Calculated properties

gaseous In(Me-amd), name: (N,N'-dimethylacetamidinato)indium
functional: binary-encounter-Bethe (BEB) theory on Hartree-Fock orbitals with an ωB97M-V threshold
remark: not checked against measurements
electron-impact total ionization cross section (TICS) at 8 eV: 0.293 Å²
electron-impact total ionization cross section (TICS) at 10 eV: 1.38 Å²
electron-impact total ionization cross section (TICS) at 12 eV: 2.35 Å²

gaseous W(C6H6), name: (benzene)tungsten
functional: binary-encounter-Bethe (BEB) theory on G0W0 levels//ωB97X-D3(BJ)
remark: not checked against measurements; a ground state's spin is unsure
electron-impact total ionization cross section (TICS) at 8 eV: 1.13 Å²
electron-impact total ionization cross section (TICS) at 10 eV: 2.98 Å²
electron-impact total ionization cross section (TICS) at 12 eV: 4.73 Å²
electron-impact total ionization cross section (TICS) at 15 eV: 7.50 Å²
electron-impact total ionization cross section (TICS) at 20 eV: 11.9 Å²
electron-impact total ionization cross section (TICS) at 30 eV: 17.8 Å²

gaseous Ru(allyl)(CO), name: (allyl)(carbonyl)ruthenium
functional: binary-encounter-Bethe (BEB) theory on G0W0 levels//ωB97X-D3(BJ)
remark: not checked against measurements
electron-impact total ionization cross section (TICS) at 8 eV: 0.0385 Å²
electron-impact total ionization cross section (TICS) at 10 eV: 1.04 Å²
electron-impact total ionization cross section (TICS) at 12 eV: 2.34 Å²
electron-impact total ionization cross section (TICS) at 15 eV: 4.43 Å²
electron-impact total ionization cross section (TICS) at 20 eV: 8.33 Å²
electron-impact total ionization cross section (TICS) at 30 eV: 13.7 Å²

gaseous MoCpH(CO), name: carbonyl(cyclopentadienyl)hydridomolybdenum
functional: binary-encounter-Bethe (BEB) theory on G0W0 levels//ωB97X-D3(BJ)
remark: not checked against measurements
electron-impact total ionization cross section (TICS) at 8 eV: 0.479 Å²
electron-impact total ionization cross section (TICS) at 10 eV: 1.49 Å²
electron-impact total ionization cross section (TICS) at 12 eV: 3.11 Å²
electron-impact total ionization cross section (TICS) at 15 eV: 5.73 Å²
electron-impact total ionization cross section (TICS) at 20 eV: 10.5 Å²
electron-impact total ionization cross section (TICS) at 30 eV: 17.0 Å²

gaseous MnCp(CO)2(N2), name: dicarbonyl(cyclopentadienyl)(dinitrogen)manganese
functional: binary-encounter-Bethe (BEB) theory on Hartree-Fock orbitals with an ωB97M-V threshold
remark: not checked against measurements
electron-impact total ionization cross section (TICS) at 8 eV: 0.0717 Å²
electron-impact total ionization cross section (TICS) at 10 eV: 0.526 Å²
electron-impact total ionization cross section (TICS) at 12 eV: 1.34 Å²
electron-impact total ionization cross section (TICS) at 15 eV: 2.60 Å²
electron-impact total ionization cross section (TICS) at 20 eV: 5.90 Å²
electron-impact total ionization cross section (TICS) at 30 eV: 12.4 Å²

gaseous B(OH2), name: aquaboron
functional: binary-encounter-Bethe (BEB) theory on G0W0 levels//ωB97X-D3(BJ)
remark: not checked against measurements
electron-impact total ionization cross section (TICS) at 8 eV: 0.361 Å²
electron-impact total ionization cross section (TICS) at 10 eV: 0.872 Å²
electron-impact total ionization cross section (TICS) at 12 eV: 1.47 Å²
electron-impact total ionization cross section (TICS) at 15 eV: 2.23 Å²
electron-impact total ionization cross section (TICS) at 20 eV: 3.22 Å²
electron-impact total ionization cross section (TICS) at 30 eV: 4.55 Å²

gaseous HfCl(OH)2, name: chlorodihydroxohafnium
functional: binary-encounter-Bethe (BEB) theory on G0W0 levels//ωB97X-D3(BJ)
remark: not checked against measurements
electron-impact total ionization cross section (TICS) at 8 eV: 0.191 Å²
electron-impact total ionization cross section (TICS) at 10 eV: 0.558 Å²
electron-impact total ionization cross section (TICS) at 12 eV: 0.947 Å²
electron-impact total ionization cross section (TICS) at 15 eV: 2.68 Å²
electron-impact total ionization cross section (TICS) at 20 eV: 5.40 Å²
electron-impact total ionization cross section (TICS) at 30 eV: 8.93 Å²

gaseous Sc(NH2)(NEtMe)2, name: amidobis(ethylmethylamido)scandium
functional: binary-encounter-Bethe (BEB) theory on G0W0 levels//ωB97X-D3(BJ)
remark: not checked against measurements
electron-impact total ionization cross section (TICS) at 8 eV: 0.0318 Å²
electron-impact total ionization cross section (TICS) at 10 eV: 0.983 Å²
electron-impact total ionization cross section (TICS) at 12 eV: 2.33 Å²
electron-impact total ionization cross section (TICS) at 15 eV: 5.57 Å²
electron-impact total ionization cross section (TICS) at 20 eV: 12.4 Å²
electron-impact total ionization cross section (TICS) at 30 eV: 21.8 Å²

gaseous IrCp(PF3), name: (cyclopentadienyl)(trifluorophosphine)iridium
functional: binary-encounter-Bethe (BEB) theory on G0W0 levels//ωB97X-D3(BJ)
remark: not checked against measurements; a ground state's spin is unsure
electron-impact total ionization cross section (TICS) at 8 eV: 0.149 Å²
electron-impact total ionization cross section (TICS) at 10 eV: 1.06 Å²
electron-impact total ionization cross section (TICS) at 12 eV: 2.56 Å²
electron-impact total ionization cross section (TICS) at 15 eV: 4.96 Å²
electron-impact total ionization cross section (TICS) at 20 eV: 9.68 Å²
electron-impact total ionization cross section (TICS) at 30 eV: 17.0 Å²

gaseous Re(O)Me, name: methyloxorhenium
functional: binary-encounter-Bethe (BEB) theory on G0W0 levels//ωB97X-D3(BJ)
remark: not checked against measurements
electron-impact total ionization cross section (TICS) at 8 eV: 0.0286 Å²
electron-impact total ionization cross section (TICS) at 10 eV: 0.516 Å²
electron-impact total ionization cross section (TICS) at 12 eV: 1.22 Å²
electron-impact total ionization cross section (TICS) at 15 eV: 2.51 Å²
electron-impact total ionization cross section (TICS) at 20 eV: 5.01 Å²
electron-impact total ionization cross section (TICS) at 30 eV: 8.15 Å²

gaseous Mo(C6H6)(CO)2, name: (benzene)dicarbonylmolybdenum
functional: binary-encounter-Bethe (BEB) theory on G0W0 levels//ωB97X-D3(BJ)
remark: not checked against measurements
electron-impact total ionization cross section (TICS) at 8 eV: 0.666 Å²
electron-impact total ionization cross section (TICS) at 10 eV: 2.11 Å²
electron-impact total ionization cross section (TICS) at 12 eV: 3.63 Å²
electron-impact total ionization cross section (TICS) at 15 eV: 6.34 Å²
electron-impact total ionization cross section (TICS) at 20 eV: 11.9 Å²
electron-impact total ionization cross section (TICS) at 30 eV: 19.9 Å²

gaseous ZrClI, name: chloroiodozirconium
functional: binary-encounter-Bethe (BEB) theory on G0W0 levels//ωB97X-D3(BJ)
remark: not checked against measurements
electron-impact total ionization cross section (TICS) at 8 eV: 0.0711 Å²
electron-impact total ionization cross section (TICS) at 10 eV: 0.606 Å²
electron-impact total ionization cross section (TICS) at 12 eV: 2.02 Å²
electron-impact total ionization cross section (TICS) at 15 eV: 4.89 Å²
electron-impact total ionization cross section (TICS) at 20 eV: 8.50 Å²
electron-impact total ionization cross section (TICS) at 30 eV: 12.4 Å²

gaseous Fe(CO)3(thf), name: tricarbonyl(tetrahydrofuran)iron
functional: binary-encounter-Bethe (BEB) theory on G0W0 levels//ωB97X-D3(BJ)
remark: not checked against measurements
electron-impact total ionization cross section (TICS) at 8 eV: 0.259 Å²
electron-impact total ionization cross section (TICS) at 10 eV: 0.948 Å²
electron-impact total ionization cross section (TICS) at 12 eV: 1.62 Å²
electron-impact total ionization cross section (TICS) at 15 eV: 3.15 Å²
electron-impact total ionization cross section (TICS) at 20 eV: 8.01 Å²
electron-impact total ionization cross section (TICS) at 30 eV: 16.0 Å²

gaseous ZrCp, name: (cyclopentadienyl)zirconium
functional: binary-encounter-Bethe (BEB) theory on G0W0 levels//ωB97X-D3(BJ)
remark: not checked against measurements; a ground state's spin is unsure
electron-impact total ionization cross section (TICS) at 8 eV: 2.16 Å²
electron-impact total ionization cross section (TICS) at 10 eV: 4.00 Å²
electron-impact total ionization cross section (TICS) at 12 eV: 5.81 Å²
electron-impact total ionization cross section (TICS) at 15 eV: 8.44 Å²
electron-impact total ionization cross section (TICS) at 20 eV: 12.3 Å²
electron-impact total ionization cross section (TICS) at 30 eV: 17.1 Å²

gaseous FeCp, name: (cyclopentadienyl)iron
functional: binary-encounter-Bethe (BEB) theory on G0W0 levels//ωB97X-D3(BJ)
remark: not checked against measurements; a ground state's spin is unsure
electron-impact total ionization cross section (TICS) at 8 eV: 0.279 Å²
electron-impact total ionization cross section (TICS) at 10 eV: 1.11 Å²
electron-impact total ionization cross section (TICS) at 12 eV: 2.13 Å²
electron-impact total ionization cross section (TICS) at 15 eV: 3.82 Å²
electron-impact total ionization cross section (TICS) at 20 eV: 6.87 Å²
electron-impact total ionization cross section (TICS) at 30 eV: 11.3 Å²

gaseous Ru(allyl)2(CO), name: bis(allyl)(carbonyl)ruthenium
functional: binary-encounter-Bethe (BEB) theory on G0W0 levels//ωB97X-D3(BJ)
remark: not checked against measurements
electron-impact total ionization cross section (TICS) at 8 eV: 0.0472 Å²
electron-impact total ionization cross section (TICS) at 10 eV: 0.902 Å²
electron-impact total ionization cross section (TICS) at 12 eV: 2.37 Å²
electron-impact total ionization cross section (TICS) at 15 eV: 5.13 Å²
electron-impact total ionization cross section (TICS) at 20 eV: 10.7 Å²
electron-impact total ionization cross section (TICS) at 30 eV: 18.6 Å²

gaseous Ru(NMe2), name: (dimethylamido)ruthenium
functional: binary-encounter-Bethe (BEB) theory on Hartree-Fock orbitals with an ωB97M-V threshold
remark: not checked against measurements; its ionization threshold is unsure
electron-impact total ionization cross section (TICS) at 8 eV: 0.316 Å²
electron-impact total ionization cross section (TICS) at 10 eV: 1.30 Å²
electron-impact total ionization cross section (TICS) at 12 eV: 2.32 Å²
electron-impact total ionization cross section (TICS) at 15 eV: 4.15 Å²

gaseous HfOBr, name: bromooxohafnium
functional: binary-encounter-Bethe (BEB) theory on G0W0 levels//ωB97X-D3(BJ)
remark: not checked against measurements
electron-impact total ionization cross section (TICS) at 8 eV: 0.0219 Å²
electron-impact total ionization cross section (TICS) at 10 eV: 0.364 Å²
electron-impact total ionization cross section (TICS) at 12 eV: 1.02 Å²
electron-impact total ionization cross section (TICS) at 15 eV: 2.99 Å²
electron-impact total ionization cross section (TICS) at 20 eV: 5.59 Å²
electron-impact total ionization cross section (TICS) at 30 eV: 8.56 Å²

gaseous LaH(tBu)2, name: bis(tert-butyl)hydridolanthanum
functional: binary-encounter-Bethe (BEB) theory on G0W0 levels//ωB97X-D3(BJ)
remark: not checked against measurements
electron-impact total ionization cross section (TICS) at 8 eV: 0.482 Å²
electron-impact total ionization cross section (TICS) at 10 eV: 2.30 Å²
electron-impact total ionization cross section (TICS) at 12 eV: 4.02 Å²
electron-impact total ionization cross section (TICS) at 15 eV: 7.60 Å²
electron-impact total ionization cross section (TICS) at 20 eV: 14.7 Å²
electron-impact total ionization cross section (TICS) at 30 eV: 24.2 Å²

gaseous Cr(CO)2, name: dicarbonylchromium
functional: binary-encounter-Bethe (BEB) theory on G0W0 levels//ωB97X-D3(BJ)
remark: not checked against measurements; spin-contaminated
electron-impact total ionization cross section (TICS) at 8 eV: 0.408 Å²
electron-impact total ionization cross section (TICS) at 10 eV: 1.08 Å²
electron-impact total ionization cross section (TICS) at 12 eV: 1.72 Å²
electron-impact total ionization cross section (TICS) at 15 eV: 2.63 Å²
electron-impact total ionization cross section (TICS) at 20 eV: 4.61 Å²
electron-impact total ionization cross section (TICS) at 30 eV: 7.67 Å²